Relaxed structures from a DFT study of the reaction NiCl2* → NiCl* + Cl* on Ni-terminated δ-Ni2Si(100) (axes b < a < c) precovered with 7.6 CH3 per nm²

They can include metastable forms and reference structures, such as a clean host or a free molecule. Learned potentials proposed many of the starting structures, and made any amorphous part.

A slab (C8H24Ni48Si24), relaxed in rev-vdW-DF2 with the first 32 atoms held:
104
Lattice="10.2355 0 0 -0.551 10.2207 0 0 0 22.5" pbc="T T F"
Ni 0.311 1.679 6
Ni 7.85 4.234 6
Ni 5.154 6.789 6
Ni 2.457 9.344 6
Ni 4.737 0.949 6.646
Ni 2.041 3.504 6.646
Ni 9.58 6.059 6.646
Ni 6.883 8.614 6.646
Si 9.008 0.055 6.872
Si 6.311 2.61 6.872
Si 3.615 5.165 6.872
Si 0.918 7.72 6.872
Si 2.542 1.332 7.232
Si -0.155 3.887 7.232
Si 7.384 6.443 7.232
Si 4.687 8.998 7.232
Ni 8.507 2.226 7.459
Ni 5.81 4.782 7.459
Ni 3.114 7.337 7.459
Ni 0.417 9.892 7.459
Ni 6.777 0.401 8.104
Ni 4.081 2.956 8.104
Ni 1.384 5.511 8.104
Ni 8.923 8.067 8.104
Ni 0.762 2.154 8.508
Ni 8.3 4.709 8.508
Ni 5.604 7.264 8.508
Ni 2.907 9.819 8.508
Ni 9.268 0.329 9.154
Ni 6.571 2.884 9.154
Ni 3.874 5.439 9.154
Ni 1.178 7.994 9.154
Si 4.991 1.199 9.323
Si 2.283 3.766 9.287
Si 9.825 6.316 9.283
Si 7.116 8.883 9.331
Si 8.761 2.492 9.758
Si 6.062 5.015 9.793
Si 3.368 7.604 9.765
Si 0.644 10.15 9.788
Ni 2.785 1.588 9.921
Ni 7.618 6.697 9.929
Ni 0.082 4.143 9.96
Ni 4.918 9.248 10.011
Ni 4.51 3.378 10.527
Ni 1.815 5.958 10.499
Ni 9.318 8.511 10.516
Ni 7.226 0.885 10.557
Ni 5.249 6.797 11.024
Ni 2.473 9.438 11.027
Ni 0.335 1.705 11.072
Ni 7.885 4.22 11.111
Ni 2.034 3.46 11.516
Ni 9.518 6.067 11.508
Ni 4.717 0.96 11.565
Ni 6.861 8.614 11.581
Si 3.57 5.113 11.928
Si 0.872 7.674 11.912
Si 8.944 0.027 12.018
Si 6.303 2.556 12.067
Ni 3.094 7.306 12.152
Si 2.535 1.32 12.316
Si -0.176 3.894 12.33
Si 7.355 6.456 12.328
Ni 0.376 9.848 12.332
Ni 5.773 4.742 12.359
Si 4.692 9.019 12.412
Ni 8.511 2.176 12.487
Ni 1.374 5.525 12.797
Ni 6.719 0.43 12.988
Ni 4.134 3.061 12.972
Ni 9.002 8.143 12.96
H 3.223 7.275 13.977
C 3.91 8.178 14.006
C 2.765 1.627 14.231
C 0.303 4.461 14.215
C 7.631 6.738 14.246
H 5.83 4.971 14.321
H 0.648 9.884 14.29
C 8.862 1.843 14.416
C 5.077 4.156 14.422
C -0.098 9.063 14.395
H 9.949 1.887 14.549
H 0.993 5.341 14.492
H 3.478 2.414 14.602
H 8.414 7.46 14.607
H 4.763 7.838 14.609
H 3.342 8.939 14.553
H 3.124 0.696 14.692
H 1.792 1.9 14.661
H 0.731 3.6 14.738
H 9.581 4.731 14.678
H 7.904 5.778 14.707
H 6.689 7.105 14.676
H 8.511 0.899 14.838
C 6.16 0.375 14.865
H 8.371 2.675 14.945
H 0.448 8.231 14.867
H 5.559 3.382 15.039
H 4.23 4.612 14.959
H 5.09 0.266 15.056
H 9.37 9.462 15.075
H 6.498 1.327 15.3
H 6.144 9.76 15.349
